Crystal, Space group, System, measured, Functional, Remark, Result
Sc2GaAlSe6, "R3, No. 146", -, -, MACE-MPA-0 (machine-learned potential), -, energy of formation -1.15 eV per atom
Hf8N5, "P-4m2, No. 115", +2.4% axial strain in the [001] direction, -, r²SCAN, -, "density of states within about 0.4 eV of the Fermi level 0.413 states/eV per atom; uniaxial stress, positive in tension 6.723 GPa"
HfZr2VN4, "P4mm, No. 99", -, -, GGA-PBE, -, net moment 0.21 μB per atom
Ba2SnTiO6, Amm2, -, -, MACE-MPA-0 (machine-learned potential), -, volume 14.1 Å³ per atom
alpha-Nb2C, "Pnma, No. 62", +1.6% axial strain in the [010] direction, -, TPSS, -, density of states within about 0.4 eV of the Fermi level 0.462 states/eV per atom
MnPtAgPb, "F-43m, No. 216", -, -, r2SCAN+rVV10, doubtful: it includes the strain energy of another functional's geometry, energy of formation -0.11 eV per atom
KF, "Fm-3m, No. 225", at 8 GPa, KF (Fm-3m) at ambient pressure: band gap = 11.0 eV, B3LYP, -, theoretical band gap 9.44 eV
FeMnO2, "C2/m, No. 12", -, -, GGA-PBEsol, -, mean distance from the Mn site to its 6 nearest neighbours 2.161 Å
CeTe, Fm-3m, +1.5% biaxial strain in the (001) plane, -, GGA-PBEsol, -, net moment 0.49 μB per atom
cubic perovskite PbSnO3, -, -, -, r²SCAN, -, mean electron mass 0.27 electron masses
Ga4NPAs2, "R3m, No. 160", -, -, GFN1-xTB (tight binding), -, volume 20.8 Å³ per atom
GaAl2Sb3, Imm2, -, -, AM05, -, mean electron mass 0.15 electron masses
LaZnPO, "P4/nmm, No. 129", "biaxial ε_∥ = +1%, (100) plane", -, PW91, -, volume 18.7 Å³ per atom
MnFe2Pt2Pd7, "Pmm2, No. 25", -, -, GGA-PBEsol, doubtful: it includes the strain energy of another functional's geometry, energy of formation -0.13 eV per atom
Ge3P4, "P31c, No. 159", -, -, HSE06@PBE, -, theoretical band gap 0.57 eV
BaSrSnTiO6, "Pmmm, No. 47", -, -, r²SCAN, -, hole mass (harmonic mean over directions) 1.197 m_e